First-principles data

## SiO<sub>2</sub>/Si(110) stack, interstitial H (charge -1; 0.1 Å into the Si from the interface; nearest its centre are H at 0.0 Å, Si at 1.5 Å and O at 2.3 Å) in a stack
PBEsol on HSE06 geometries results
remark: atoms' shifts narrowly missed their lab check; one small model of the interface
initial-state Si 2p binding-energy shift caused by the defect (one atom 3.8 Å from the defect's centre, the lower in value of 2 sorts there): -0.31 eV
initial-state Si 2p binding-energy shift caused by the defect (mean over 2 atoms 3.8 Å from the defect's centre, the higher in value of 2 sorts there): -0.25 eV
initial-state Si 2p binding-energy shift caused by the defect (one atom 3.9 Å from the defect's centre): -0.40 eV